Calculated properties

Pb2BrCl3 (space group C2/m), thallium atom occupying a lead lattice site; the study of a defect (r²SCAN+rVV10, against HSE06's band edges); defect formation energy for a midgap Fermi level, minimized over the allowed atomic chemical potentials 0.50 eV
Al4GeSi3O14 (space group P2), no spin; r2SCAN; ρ 3.43 g/cm^3; crystal binding energy relative to isolated atoms 6.25 eV/atom
SrAu2Ga (space group Pnma), neutral gallium-site vacancy; r2SCAN; total magnetic moment change ΔM upon vacancy formation 0.00 Bohr magnetons
VMoO3 (space group R3c); r2SCAN; shear elastic modulus 82 GPa; elastic modulus (E) 217 GPa